Q: What does RPBE on r²SCAN+rVV10 geometries give for Nb adatom on free-standing graphene with a hexavacancy (one six-membered ring missing) whose 6 rim atoms are replaced by O (remark: the same calculation in r2SCAN+rVV10 missed its lab check)?
A: The E_sheet + E_free atom − E_sheet+atom at the most stable site is 0.78 eV and the energy relative to an adatom on the pristine sheet at its deepest site is -0.06 eV.

Q: What does r²SCAN with a full core hole give for an O atom (neighbours Ga at 1.84 Å (which has 3 O), Zn at 1.94 Å (4 O), Zn at 1.95 Å (4 O), Zn at 2.36 Å (5 O); 3.33 Å from the defect) at an O vacancy (charge 0; the missing O was bonded to 2 Ga and 3 Zn; nearest metals Zn at 1.7 Å, Ga at 1.7 Å, Ga at 2.3 Å, Zn at 2.4 Å and Zn at 2.5 Å) in amorphous InGaZnO4 of low density (5.53 g/cm³) (1 eV broadening, energy scale calibrated to ZnO's measured peak) (remark: not checked against measurements; a learned potential made the glass)?
A: The O K-edge absorption intensity at the top of peak 1 of 2 (as a cross section) is 1.14 Mb and the O K-edge absorption cross section at the 2nd of 2 peaks is 0.79 Mb.